Formula	Symmetry	System	Theory	Remark	Result
alpha-quartz SiO2	P3221	interstitial C, net spin 1 μB at charge +1 and 0 μB at charge 0	HISS	one charge is never the lowest (negative U); the same atoms are lower as another defect; this method missed its lab check	transition level above valence band (+1/0) 3.16 eV; transition level below conduction band (+1/0) 5.81 eV
near-interfacial V_O defect containing 2 added F atoms, a-Al2O3 on a-InGaZnO4	-	z = 2.0 Å into amorphous Al2O3, with z = 0 at interface 2	HISS	one site in one model; a lower structure may be missing; not checked against measurements	passivation reaction energy (negative if exothermic) exchanging atoms with F2 molecules (Fermi level at mid-gap of amorphous InGaZnO4) -4.93 eV; passivation reaction energy (negative if exothermic) from 2 HF, releasing H2 (Fermi level at mid-gap of amorphous InGaZnO4) 1.15 eV
breakdown of CH3N(C)CHC already adsorbed on Al/Co-terminated CoAl(110) into CH3NC* and CHC*	-	-	optB88-vdW//rev-vdW-DF2	the same calculation in rev-vdW-DF2 missed its lab check; the program warned about an electronic state; a much lower path may exist	activation barrier from the adsorbed reactant 1.40 eV
gaseous ZrHF⁻	-	doublet, anion of: fluorohydridozirconium	ωB97M-V//ωB97X-D3(BJ)	-	electronic energy of the quartet relative to the doublet 0.30 eV
InGaZnO4 in a low-density amorphous state at 5.24 g/cm³	-	In atom (bonded to 5 O; to 6 O without the defect; 2.07 Å from the defect) at an O vacancy (charge 0; the missing O was bonded to 2 In and 2 Zn; nearest metals In at 1.7 Å, Zn at 1.9 Å, In at 2.1 Å, Zn at 2.1 Å and Ga at 3.4 Å)	r²SCAN	such values missed their lab check, which had only other elements; a learned potential made the glass	quadrupole coupling C_Q of ¹¹⁵In -201 MHz; field-gradient asymmetry η 0.72
F⁺ fragment ion production via e⁻ + COF2 → FCO + F⁺ + 2e⁻ in the gas phase	-	-	PBE0-D3(BJ)//ωB97X-D3(BJ)	not checked against measurements	thermochemical threshold energy at 0 K 22.59 eV
trigonal Ni2Al3	P-3m1	C bound to the Al vacancy, most favorable of the nonequivalent Al sites, C surrounded by 4 Ni and 1 Al atoms	r²SCAN	-	shortest C-Ni distance 1.97 Å; shortest C-Al distance 2.56 Å; distance of C from the nearest ideal Al site (a vacated one) 0.41 Å
gaseous SnCl3(NCO)	-	name: trichloro(isocyanato)tin	ωB97M-V without VV10//ωB97X-D3(BJ)	-	dipole moment 0.91 D
strontium-doped wurtzite ZnO (4.17% of cation sites)	-	zero external stress, random alloy modelled by one Zn46Sr2O48 SQS	DFT-LDA	not checked against measurements	lattice constant a 3.215 Å; lattice constant c 5.178 Å
Cl⁺ fragment ion production via e⁻ + TiClBr → TiBr + Cl⁺ + 2e⁻ in the gas phase	-	-	B2GP-PLYP-D3(BJ)//ωB97X-D3(BJ)	not checked against measurements	thermochemical threshold energy at 0 K 17.94 eV
Pca2_1 Hf0.5Zr0.5O2:W with 12.5% W and 6.25% charge-compensating vacancies, both on the cation sublattice	-	unstressed, one Zr14Hf12W4O64 special quasi-random structure, single-domain, long axis labelled 1, positive 3 along the polarization relative to the fluorite parent phase	GGA-PBEsol	not checked against measurements; the polar phase is strongly distorted; functionals disagree widely	piezoelectric constant e33 -0.94 C/m²
SiO2/Si0.5Ge0.5(001) strained to Si	-	Si dangling bond (backed by two Si and one Ge, a centre of the Pb family) near the interface, 0.9 Å into the Si0.5Ge0.5 from interface 1, total charge 0, reaction: Si• + H2 → Si-H + H	HSE	one path at one site in one model; the released atom ends up bonded, not free; the reactants have a lower arrangement; this method missed its lab check	forward barrier 1.13 eV
isolated GaN(10-10) slab of 6 cation planes built from the P6_3mc wurtzite phase	-	2 by 1 cell, each surface having taken up 2 HF for every 33 Å²	LDA on r²SCAN+rVV10 geometries	not checked against measurements; sensitive to the arrangement of H	magnitude of the difference between its faces' vacuum levels 0.00 eV
aqueous-phase Si–F bond scission in Si(OH)2F-F by water (aided by HF)	-	associative pathway, 3 additional explicit waters, etchant concentration 1 mol/L	PBE0-D3(BJ)/SMD//B3LYP-D4	this method missed its lab check; the change with temperature is unreliable	log10 of the Eyring rate per bond in s⁻¹ (80 °C, 1 mol/L of etchant) 2.8
amorphous indium gallium zinc oxide with an atomic ratio of In:Ga:Zn = 5:1:3	-	12 non-hydroxyl O atoms (those within 4 Å of the defect) at interstitial H (charge +1; as a hydroxyl; nearest metals In at 2.6 Å, Zn at 2.6 Å, In at 2.6 Å, In at 2.6 Å and In at 2.7 Å)	r²SCAN	not checked against measurements; a learned potential made the glass; without the cell's charged background, about 0.2 eV higher per unit of positive charge	mean initial-state O 1s binding-energy shift (relative to the same atoms without the defect) 0.12 eV
an isolated pair of neutral Y and I atoms	-	lowest electronic state found, relative to the separate atoms	scalar-relativistic ωB97M-V	not checked against measurements	interaction energy (0.8 Å apart) 618.3 eV; interaction energy (0.9 Å apart) 393.3 eV; interaction energy (1 Å apart) 262.1 eV; interaction energy (1.1 Å apart) 179.9 eV; interaction energy (1.2 Å apart) 125.4 eV; interaction energy (1.3 Å apart) 87.45 eV
HfO2/SiO2/Si(001) stack with Al doping in the dielectric	-	Si atom (bonded to 4 O at 1.59 to 1.61 Å; 1.4 Å into the amorphous SiO2 from the Si/SiO2 interface at the channel's lower face) in a stack	r²SCAN ΔSCF on HSE06 geometries	atoms' shifts narrowly missed their lab check; one small model of the interface; the frozen core made Si's shifts 12% too large in test molecules; includes this model's interface dipole	core-level Si 2p binding-energy shift (relative to the mean line inside the Si) 3.55 eV
gas-phase reaction AlMeF2 → AlMeF + F	-	-	r²SCAN-D4//PBE0-D3(BJ)	not checked against measurements	bond dissociation enthalpy at 298 K 646.7 kJ/mol
Al on Ti's site in a stack of monoclinic HfO2(010) between TiN(001) electrodes	-	in the electrode's outer plane at interface 1, at a site bonded to 5 N + 1 O, 9.4×10¹³ per cm²	GGA-PBEsol	one site in one model; only its sign was checked against measurements	shift of the electron barrier (positive if the effective work function rises) -0.01 eV
C dangling bond (backed by three Si, a C adatom over a second-layer C) with added H near the interface of SiO2 on the polar faces of 4H-SiC	-	depth 0.4 Å in a-SiO2 from interface 1, on Si-face 4H-SiC (0001)	HSE	one site in one model	net spin moment (charge state 0) 0.00 μB
the reaction CH2OH* → HCHO* + H* on W(110)	-	-	rev-vdW-DF2	this method missed its lab check	activation barrier from the adsorbed reactant 0.52 eV
transition state of the gas-phase reaction MoOF4 + B(OH)(OSiH3)2 → MoO(OB(OSiH3)2)F3 + HF	-	singlet path; second reactant: a molecular model of boron's hydroxyl; surface modeled: silica	ωB97X-D3(BJ)	-	magnitude of the imaginary frequency 698 cm-1; total Hirshfeld charge on the first reactant's atoms -0.05 e
MoPt2	Immm	-	r²SCAN	not checked against measurements; the lattice has imaginary phonons at 295 K in one or more functionals	product ρλ of resistivity and mean free path (constant mean free path, along a) 5.05 ×10⁻¹⁶ Ω m²; product ρλ of resistivity and mean free path (constant mean free path, along b) 10.7 ×10⁻¹⁶ Ω m²; product ρλ of resistivity and mean free path (constant mean free path, along c) 15.1 ×10⁻¹⁶ Ω m²; product ρλ of resistivity and mean free path (constant mean free path, averaged over directions) 8.40 ×10⁻¹⁶ Ω m²
process e⁻ + TaCl4(OSiH3) → TaCl4⁻ + SiH3O (DEA, gas phase)	-	-	r²SCAN-D4//ωB97X-D3(BJ)	not checked against measurements; a ground state's spin is unsure	thermochemical threshold energy at 0 K 2.97 eV